At the DD-PBE0 on HSE06 geometries level, Y incorporated on the Al sublattice complexed with a H interstitial defect in w-aluminum nitride (charge 0, spin 1/2, about Cs symmetry, nucleus: Al with 4 N at 1.88 to 1.89 Å, 3.9 Å from the atom with the most spin, mean of 2 alike) (remark: this charge is never the stable one) shows a ²⁷Al nuclear quadrupole coupling constant (NQCC) of 1.61 MHz and a spin density integrated over the atom's Voronoi cell of 0.014 electrons.